Calculated properties

1. bare Mo(110) slab, reaction Mo(cht)(CO)3 → Mo(cht)(CO)2* + CO* (Mo(cht)(CO)3 = tricarbonyl(cycloheptatriene)molybdenum) at a full inhibitor layer of aniline (bound by aniline → C6H6N* + ½ H2; 2.6 per nm²), less one molecule per cell,, supercell area 1.54 nm², p_gas = 10 Pa: transition-state theory on rev-vdW-DF2//r2SCAN+rVV10 (remark: not checked against measurements; a spectator ligand has slipped on or left its metal; an unconfirmed saddle; the product can fall back, so it assumes a further step that takes 1 s; with estimated vibrations) log10 of the site-normalized net reaction rate in s⁻¹ at 150 °C, with competing channels neglected -12.2, log10 of the site-normalized net reaction rate in s⁻¹ at 250 °C, with competing channels neglected -9.7, log10 of the site-normalized net reaction rate in s⁻¹ at 350 °C, with competing channels neglected -8.1
2. clean Si(001)-2×1, strained by +3.0% in its plane, reaction Ge2H6(g) → GeH3* + GeH3* (dissociative adsorption; the two halves go to facing atoms of two dimer rows) at whichever two nearby dimer atoms give the lowest path (bare Si and bare Si), 2.51 nm² cell: HSE06-D3(BJ)//r2SCAN+rVV10 (remark: r2SCAN+rVV10 missed its lab check on barriers; the path was followed in a higher electronic state) activation barrier from the adsorbed state 0.57 eV, apparent activation energy (TS relative to the separated reactants) -0.32 eV, reverse barrier 2.27 eV, Ea,overall (largest energy increase from any state to a later one) 0.57 eV
3. Cu (111) surface, no adsorbates, etch step HCl(g) → Cl (on 3 Cu) + H (on 3 Cu) (HCl breaking its H-Cl bond), surface unit cell of 0.88 nm²: rev-vdW-DF2//r2SCAN+rVV10 (remark: not checked against measurements) intrinsic activation energy (relative to the adsorbed reactant) 0.23 eV, energy of the transition state relative to the isolated reactants 0.06 eV, reverse barrier 1.28 eV, Ea,overall (largest rise from any state to a later one) 0.23 eV
4. bare TiN(100), reaction MoO2Br2 → MoO2Br* + Br* at a full inhibitor layer of bis(dimethylamino)dimethylsilane (bound by SiMe2(NMe2)2 → SiC4H12N* + C2H6N*; 1.1 per nm²), 1.78 nm² cell, gas at 10 Pa: transition-state theory on rev-vdW-DF2//r2SCAN+rVV10 (remark: not checked against measurements; from a constrained structure, not a true saddle; with estimated vibrations) Arrhenius Ea of the reaction from the adsorbed state at 400 °C 0.36 eV, log10 of the rate constant from the adsorbed state in s⁻¹ at 400 °C 10.5, log10(k_−1/s⁻¹) for the reverse step at 400 °C 8.3, log10 of the site-normalized forward reaction rate in s⁻¹ at 400 °C, treating the reaction as irreversible 4.1